DFT results

With HSE06, we obtain for amorphous InGaZnO4 (quenching rate = 3 K/ps) with one O atom replaced by N (O site with d(O–Ga) = 1.85 Å and d(O–Zn) = 2.03, 2.07, 2.09 Å in the defect-free cell) (remark: a learned potential made the glass; not checked against measurements, and a related check on crystals missed; one site in one model) a ΔE_rxn of O vacancy filling (½N2 reference, charge 0 → -1, E_F = E_C, negative when favored) of -0.37 eV and a ΔE_rxn of O vacancy filling (½N2 reference, charge +2 → -1, E_F = E_C, negative when favored) of 0.01 eV. Calculations on F on O's site in amorphous In-Ga oxide (In:Ga = 1:2) (at an O site originally bonded to Ga at 1.88 Å, Ga at 1.94 Å, Ga at 2.03 Å, Ga at 2.07 Å) with HSE06 (relaxed in HSE06) (remark: a learned potential made the glass; not checked against measurements; one site in one model) yield a ΔE_rxn of O vacancy filling (½F2 reference, charge 0 → +1, E_F = E_C, negative when favored) of -3.94 eV and a ΔE_rxn of O vacancy filling (½F2 reference, charge +2 → +1, E_F = E_C, negative when favored) of -4.30 eV.